InGa3P3Sb [P3m1], (11-20) surface, 8.1 Å film
functional: mBEEF
electron affinity (EA): 3.88 eV

Cu3Ag6Pd3Sn4 [Cm]
functional: r2SCAN+rVV10
remark: doubtful: it includes the strain energy of another functional's geometry
heat of formation: -0.09 eV atom⁻¹

NaGe6 [Cmcm, no. 63]
functional: DFT-HSE06
calculated bandgap: 0.00 eV

HfZrO4 [P4/nbm]
functional: DFT-PBEsol
heat of formation: -3.50 eV atom⁻¹

ordered Al0.75In0.25N [Pm-3m, no. 221]
functional: DFT-HSE06
average volume per atom: 9.5 Å³/atom

RuAl2 [I4/mmm], Hg substituting for Al, 10% Hg
functional: DFT-r2SCAN
cell length a: 3.140 Å
c-axis lattice parameter: 8.630 Å
average distance from the dopant site to its 14 nearest neighbors: 2.867 Å
volume change per atom: 3.360 %

Cr2FeAl [F-43m, no. 216], (110) slab, 4.0 Å film
functional: PBEsol+DMFT
calculated bandgap: 0.00 eV

Ti5NbCN5 [P3m1], neutral C-on-N antisite (site 1 of 5), 48-atom cell, from the pure elements
functional: DFT-HSE06
remark: doubtful: it includes the strain energy of another functional's geometry
ΔE_f: 1.34 eV